DFT results

formula  symmetry  case  method  remark  CBM effective mass [m_0]
TiGeO4  Pmmm  +2% uniaxial strain along [100], other dimensions held  GGA-PBE  -  0.40
AgInCl4  C2/m  -  DFT-LDA  -  0.42
TeBr2  P4_2/mnm  at 2 GPa  r²SCAN+D4  -  0.38
Sn3SiO8  Pmmm  +2% biaxial strain in the (010) plane, other dimensions held  GGA-PBE  -  0.16
HfTiZr2O8  I-42m  +3% biaxial strain in the (100) plane  GGA-PBEsol  doubtful  2.89
defect chalcopyrite HgGa2Se4  -  +1.5% uniaxial strain along [001], other dimensions held  DFT-LDA  -  0.09
CaSnZr2O6  P4/mmm  -  GGA-PBEsol  doubtful  0.70
Zn2GaSc3O8  Cm  -  DFT-LDA  -  0.42